Q: What does DD-r²SCAN give for substitutional Au in Ge (net magnetization 1 μB (q = 0), 0 μB (q = -1)) (remark: the spin is unsure)?
A: The trap level E<sub>t</sub> − E<sub>v</sub> (0/-1) is 0.24 eV and the trap depth E<sub>c</sub> − E<sub>t</sub> (0/-1) is 0.46 eV.
Experimentally, Ge (Fd-3m) has a defect level above the valence band of 0.15 eV (for Au, acceptor) and a defect level below the conduction band of 0.2 eV (for Au, acceptor).

Q: What does optB86b-vdW on r²SCAN geometries give for an Al-for-N substitution in tetragonal CNTi<sub>2</sub> [I4<sub>1</sub>/amd] (alloy with ordered site occupancies) (remark: not checked against measurements)?
A: The Al impurity formation energy, referenced to bulk Al and N<sub>2</sub> is 7.73 eV.

Q: What does transition-state theory on optB88-vdW//r²SCAN+rVV10 give for the reaction MoCl5 → MoCl5* (between the inhibitors) at a full inhibitor layer of aniline (bound by aniline → C6H6N* + ½ H2; 4.5 per nm²) on clean (100) surface of TiN (supercell area 1.78 nm², p<sub>gas</sub> = 10 Pa) (remark: not checked against measurements; from a constrained structure, not a true saddle; its electronic state is in doubt; the adsorbed precursor is ionized, so this holds only at about one per cell; the top may be a constrained point on the way into the layer; with estimated vibrations)?
A: The Arrhenius activation energy referenced to the adsorbed state at 400 °C is 1.43 eV, the common logarithm of the forward reaction rate coefficient (per second, from the adsorbed state) at 400 °C is 1.5 and the log10 of the site-normalised forward rate (s⁻¹) at 400 °C, reverse step neglected is -3.6.

Q: What does r²SCAN-D4/SMD//B3LYP-D4 with 12 explicit outer waters give for the aqueous-phase deprotonation reaction [Ru(NH<sub>3</sub>)<sub>5</sub>(H<sub>2</sub>O)]²⁺ → [Ru(NH<sub>3</sub>)<sub>5</sub>(OH)]⁺ + H⁺ (remark: the same calculation in ωB97M-V/SMD missed its lab check; the method's mean absolute error on like measurements is 2.6 log units)?
A: The −log₁₀ K<sub>a</sub> (T = 25 °C) is 6.8.

Q: What does ωB97M-V//r²SCAN+rVV10 give for the reaction Ni* + 2 Cl* + Hacac(g) → NiCl(acac)(g) + HCl(g) at the added Ni atom (originally bonded to 4 Cl) on NiCl2(10-14) with one added NiCl2 unit (1.44 nm² cell) (remark: r2SCAN+rVV10 missed its lab check on which materials etch)?
A: The ΔE<sub>rxn</sub> per atom removed (overall reaction) is 1.14 eV.

Q: What does r²SCAN-D4/SMD//B3LYP-D4 give for the aqueous cleavage of the Si-Si bond of SiH3-SiH3 (a cluster model of silicon) by water (neat H₂O, direct path not via an adduct, 3 added explicit H₂O) (remark: this method missed its lab check)?
A: The Gibbs free energy barrier at 25 °C (largest rise from the reactants or any preceding minimum) is 124.6 kJ mol⁻¹ and the log10 of the pseudo-first-order Eyring rate constant per bond in s⁻¹ at 25 °C in pure water is -9.0.

Q: What does ωB97X-D3(BJ) give for gaseous SnF(OH)2⁻ (singlet, anion of: fluorodihydroxotin)?
A: The Hirshfeld charge on Sn is 0.18 e, the Hirshfeld charge on F is -0.42 e, the lowest charge on any coordinated OH group from Hirshfeld population analysis is -0.38 e and the highest Hirshfeld charge on an OH ligand is -0.37 e.

Task: estimate the rev-vdW-DF2 result for the band of the O-H stretch of hydrogen-bonded OH bonded to two Al (2 modes per cell) at the reacting site before the step O-H* + HfI4 → O-HfI3* + HI on hydroxylated α-Al<sub>2</sub>O<sub>3</sub>(0001) with a bridging OH density of 15.3 nm⁻² (computational cell 1.4 nm² in area) (remark: not checked against measurements).
Answer: surface-normal component of the infrared intensity per cell 0.5 km/mol

Task: estimate the ωB97M(2)//PBE0-D3(BJ) result for the gas-phase reaction Pb(OiPr)2 → Pb(OH)(OiPr) + propene (remark: not checked against measurements).
Answer: Δ‡H at 298 K (one step) 254.5 kJ mol⁻¹

Q: What does transition-state theory on r²SCAN+rVV10 give for tetrakis(ethylmethylamido)hafnium adsorbed on a full inhibitor layer of ethanol (bound by EtOH → C2H5O* + ½ H2; 6.7 per nm²), less one molecule per cell, on clean (110) facet of W (supercell area 1.48 nm², p<sub>gas</sub> = 10 Pa) (remark: not checked against measurements; the reference layer relaxed to a lower form; with estimated vibrations)?
A: The log10 of the fractional coverage of physisorbed or chemisorbed intact molecules in equilibrium with the gas at 250 °C, not counting reactions is -9.4.

Q: What does r²SCAN+rVV10 give for polar orthorhombic (Pca21) Hf0.5Zr0.5O2 with Y on 6.25% of the cation sites, Ga on 6.25% of the cation sites and compensating vacancies on 3.12% of the O sites (stress-free, one quasi-random Hf14Zr14Y2Ga2O62 cell)?
A: The effective coordination of Y atoms is 6.6, the average bond length l<sub>av</sub> of Y is 2.271 angstrom, the effective coordination of Hf atoms is 6.6, the average bond length l<sub>av</sub> of Hf is 2.126 angstrom, the effective coordination of Zr atoms is 6.5 and the average bond length l<sub>av</sub> of Zr is 2.136 angstrom.

Task: estimate the r2SCAN result for zinc blende Al0.83Sc0.17N with Gd on 16.7% of the cation sites (stress-free, one quasi-random Al32Sc8Gd8N48 cell) (remark: not checked against measurements).
Answer: lattice parameter a 4.611 angstrom

Task: estimate the HSE06 ΔSCF on r²SCAN+rVV10 geometries result for a C atom (bonded to 2 O and C) of intact adsorbed acetic acid on clean amorphous InGaZnO<sub>4</sub> surface (coverage 0.86 × 10¹⁴ cm⁻²) (remark: not checked against measurements; one small patch, and a learned potential made the glass; at best metastable, as a reacted form is lower; less sure, as electrons probably drifted into a level that the hole pulls down).
Answer: ΔE<sub>B</sub>(C 1s) relative to C coordinated by 2 O and one C in AcOH gas -0.36 eV

Q: What does r2SCAN give for the Ni adatom on Ni/Si-terminated fluorite NiSi2(331) (unreconstructed surface, lowest-energy termination) (remark: not checked against measurements; a lower path may exist; this ideal face wouldn't be stable in equilibrium)?
A: The Vineyard frequency prefactor, [-110] crossing hop is 17 THz and the abs(ν‡), imaginary mode at the transition state, across [-110] is 3.1 THz.

Task: estimate the RPBE//r²SCAN+rVV10 result for the etch reaction PdCl2(s) + 2 NH3(g) → PdCl2(NH3)2(g) of bulk solid PdCl<sub>2</sub> [Pnnm] (remark: only r2SCAN+rVV10 has a lab check's verdict).
Answer: ΔE<sub>rxn</sub> per atom removed (overall reaction) -1.40 eV

Task: estimate the transition-state theory on rev-vdW-DF2//r²SCAN+rVV10 result for MoO2Cl2 adsorbed on a full inhibitor layer of trimethoxy(propyl)silane (bound by Si(nPr)(OMe)3 + H* → SiC5H13O2* + CH4O; 2.0 per nm²) on amorphous TiO<sub>2</sub> surface with an OH density of 4.1 nm⁻² (1.46 nm² of surface per supercell) (remark: not checked against measurements; one patch of a glass that a learned potential made; with estimated vibrations).
Answer: Arrhenius activation energy for molecular desorption (400 °C) 1.14 eV, log10 of the rate coefficient for molecular desorption in s⁻¹ at 250 °C 6.9, log10 of the rate coefficient for molecular desorption in s⁻¹ at 400 °C 9.4 and log10 of the rate coefficient for molecular desorption in s⁻¹ at 550 °C 10.9

Task: estimate the r²SCAN+rVV10 result for the ZrN(100)-supported Ni_6 cluster (bare support) (lowest-energy 3D or upright configuration).
Answer: minimum intra-cluster Ni-Ni bond length 2.22 angstrom, shortest distance to a surface N atom 1.82 angstrom, Bader net charge on the supported cluster (positive = electron-deficient) -1.42 e, net Hirshfeld spin moment of the cluster 3.1 μB and adhesion energy of the cluster to the support, without cluster relaxation energy (positive = attractive) 9.80 eV

Task: estimate the r2SCAN result for a Ga-for-Si substitution in zinc-blende GeSi (ordered structure, -1 charge state).
Answer: off-centre shift of gallium relative to the lattice site 0.00 angstrom

Q: What does PBE0-D3(BJ)/SMD//B3LYP-D4 give for the oxidation of the Ge–Si bond in the SiGe cluster model Ge(SiH<sub>3</sub>)(OH)<sub>2</sub>-SiH<sub>3</sub> by H<sub>2</sub>O<sub>2</sub> in aqueous solution (4 extra explicit H2O, [etchant] = 1 M, multistep oxidation pathway) (remark: this method missed its lab check; ωB97M-V's barriers for Ge and SiGe are far above those from measured etch rates)?
A: The Gibbs free energy barrier at 25 °C (largest rise from the reactants or any preceding minimum) is 80.3 kJ mol⁻¹ and the lg(k/s⁻¹) per bond from Eyring theory at 25 °C and c(etchant) = 1 mol/L is -1.3.

Task: estimate the scalar-relativistic r²SCAN result for a neutral Fe atom interacting with a neutral Cu atom in vacuum (lowest-energy state found, classical scattering from the repulsive branch, Fe incident on Cu at rest, as a function of laboratory energy) (remark: not checked against measurements).
Answer: stopping cross section due to elastic nuclear collisions at 188 eV 305 eV Å², stopping cross section due to elastic nuclear collisions at 564 eV 563 eV Å², stopping cross section due to elastic nuclear collisions at 1879 eV 998 eV Å² and stopping cross section due to elastic nuclear collisions at 5636 eV 1590 eV Å²

Q: What does PBEsol give for orthorhombic Pca2₁ HfO<sub>2</sub> with Ce on 6.25% of cation sites, the dopants ordered in consecutive neighbouring cation planes perpendicular to the polar phase's b axis (polarization flipped uniformly in a stress-free Hf<sub>30</sub>Ce<sub>2</sub>O<sub>64</sub> cell, polar layers and nonpolar spacers trading roles) (remark: not checked against measurements; another path to the same state is lower)?
A: The transition-state energy for polarization switching, relative to the initial polar state is 85.9 meV per formula unit.

Task: estimate the scalar-relativistic MP2 result for a neutral Sc atom interacting with a neutral Sr atom in vacuum (lowest electronic state found, relative to the separated-atom limit) (remark: not checked against measurements).
Answer: two-body interaction energy at 0.4 Å separation 2706.2 eV, two-body interaction energy at 0.45 Å separation 1915.4 eV, two-body interaction energy at 0.5 Å separation 1402.3 eV, two-body interaction energy at 0.6 Å separation 817.4 eV, two-body interaction energy at 0.7 Å separation 507.8 eV and two-body interaction energy at 0.8 Å separation 323.2 eV

Task: estimate the scalar-relativistic Hartree-Fock result for a neutral O atom interacting with a neutral In atom in vacuum (lowest electronic state found, relative to the separated-atom limit) (remark: not checked against measurements).
Answer: two-body interaction energy at 1.1 Å separation 40.05 eV, two-body interaction energy at 1.2 Å separation 24.27 eV, two-body interaction energy at 1.3 Å separation 14.05 eV, two-body interaction energy at 1.4 Å separation 7.595 eV, two-body interaction energy at 1.5 Å separation 3.657 eV and two-body interaction energy at 1.6 Å separation 1.308 eV

Q: What does r²SCAN-D4/SMD//B3LYP-D4 give for the aqueous cleavage of the Si-B bond of SiH2(OH)-BH3⁻ (a cluster model of boron-doped silicon) by water (pure water, 3 explicit water molecules added, direct adduct-free alternative to the lowest pathway identified) (remark: this method missed its lab check)?
A: The Gibbs free energy barrier at 25 °C (largest rise from the reactants or any preceding minimum) is 117.5 kJ mol⁻¹.

Q: What does rev-vdW-DF2 give for splitting of chemisorbed SiFI into adsorbed SiF and an iodine adatom on Si-terminated NbSi<sub>2</sub>(10-12)?
A: The breaking Si-I bond distance at the TS is 2.85 angstrom, the ν<sub>imag</sub> of the transition state (magnitude, slab frozen) is 89 cm⁻¹, the net QTAIM charge on the adsorbate in the transition state is -0.45 e and the ZPE difference between transition state and initial state is -0.01 eV.

Q: What does ωB97M-V//ωB97X-D3(BJ) give for gaseous ZrCl2 (name: zirconium dichloride) (remark: not a one-electron transition, so may not be a spectrum's first strong band)?
A: The weight of Zr-centered 4d orbitals in the vertical-ionization hole orbital is 90 %, the ionized-orbital character not attributable to occupied free-atom shells (vertical ionization) is 7 % and the RMS radius of the orbital vacated by vertical ionization is 1.3 angstrom.

Q: What does CCSD(T)//ωB97X-D3(BJ) give for the gas-phase dissociation Ge2 → Ge + Ge (parent molecule: digermanium) (remark: not checked against measurements; an atom's spin-orbit lowering may be too small)?
A: The bond dissociation energy D_0 is 2.70 eV.

Task: estimate the LDA result for polar orthorhombic (Pca21) ZrO2 with Ba on 3.12% of the cation sites and compensating vacancies on 1.56% of the O sites ((001) film at +2% biaxial strain, one quasi-random Zr31BaO63 cell, single domain, axis 1 the long one and 3 along the polarization as counted from fluorite) (remark: not checked against measurements).
Answer: C<sub>11</sub> 294 GPa, C<sub>22</sub> 337 GPa, C<sub>33</sub> 321 GPa, C<sub>23</sub> 105 GPa, C<sub>13</sub> 91 GPa and C<sub>12</sub> 96 GPa

Q: What does r²SCAN+rVV10 give for the reaction SiH2(g) → SiH2* (addition to dangling bonds; the Si atom bridges the two sites) at two neighbouring top atoms (bare C and bare C) on otherwise H-saturated 4H-SiC(000-1) (slab model with a 0.98 nm² lateral cell) (remark: a structure isn't fully relaxed)?
A: The zero-point vibrational contribution to the energy of reaction, with the separated reactants as the zero of energy and the product as the final state is 0.20 eV.

Q: What does HSE06-D3(BJ)//r²SCAN+rVV10 give for the reaction Sn* + HCOOH(g) → Sn(HCOO)* + H* (on O) at a top Sn atom (originally bonded to 5 O) on clean rutile SnO<sub>2</sub>(110) surface (periodic surface cell, 1.29 nm² in area) (remark: not checked against measurements; sensitive to the slab's thickness)?
A: The ΔE of ligand uptake is -2.96 eV.

Task: estimate the LDA result for antipolar orthorhombic (Pbca) ZrO2 with Y on 6.25% of the cation sites and compensating vacancies on 1.56% of the O sites, with the dopants filling adjacent cation planes in turn, normal to the polar phase's b axis (σ = 0, Zr<sub>30</sub>Y<sub>2</sub>O<sub>63</sub> supercell) (remark: not checked against measurements).
Answer: ΔE vs. Pca2_1 -10.3 meV per formula unit

Task: estimate the RPBE//r²SCAN+rVV10 result for the ligand transfer O* + SF4 → O-SF3* + F*, which hands F to a top Cu atom (originally bonded to 1 O) on adsorbate-free Cu<sub>2</sub>O(111) (periodic surface cell, 1.24 nm² in area) (remark: not checked against measurements; its electronic state is in doubt; other bonds change too).
Answer: ΔE from the separated reactants to the product -1.39 eV